| compound | case | theory | remark | E_TS − E(gas-phase reactant) [eV] |
|---|---|---|---|---|
| splitting of surface-bound HCOOH into surface-bound HCOO and H on the ruthenium (0001) surface already carrying 1.9 cyclopentadienyl ligands per square nanometer | 1.59 nm² cell | r2SCAN+rVV10//rev-vdW-DF2 | the same calculation in rev-vdW-DF2 missed its lab check on clean surfaces' barriers; any barrier to entering the layer is left out | -0.79 |
| CH3CH2OH* dissociation to CH3CH2O* + H* on CH2CHCH2/Mo(110) with 2.7 CH2CHCH2 species/nm² | 1.12 nm² cell | r2SCAN+rVV10//rev-vdW-DF2 | the same calculation in rev-vdW-DF2 missed its lab check on clean surfaces' barriers; any barrier to entering the layer is left out | -0.56 |